First-principles data

## the aqueous cleavage of the Si-N bond of Si(OSiH3)3-NHSiH3 (a cluster model of silicon oxynitride) by OH⁻, 3 further explicit waters, etchant at 1 mol/L, associative path
LC-ωPBE-D3(BJ)/SMD//B3LYP-D4 results
remark: this method missed its lab check; ωB97M-V's Si-N barriers are far below those from measured etch rates
maximum Gibbs energy rise from the reactants or any minimum to a later transition state at 25 °C: 48.9 kJ/mol
per-bond log10 TST rate (rate in s⁻¹) for 1 M etchant at T = 25 °C: 4.2

## aqueous cleavage of the Si-O bond of SiF-O at a corner of the cage Si4O6, whose other corners bear H (a cluster model of SiO2) by F⁻, 3 extra explicit H2O, [etchant] = 1 M, associative pathway
LC-ωPBE-D3(BJ)/SMD//B3LYP-D4 results
remark: this method missed its lab check; rough, as its top isn't a saddle
maximum Gibbs energy rise from the reactants or any minimum to a later transition state at 25 °C: 44.4 kJ/mol
per-bond log10 TST rate (rate in s⁻¹) for 1 M etchant at T = 25 °C: 5.0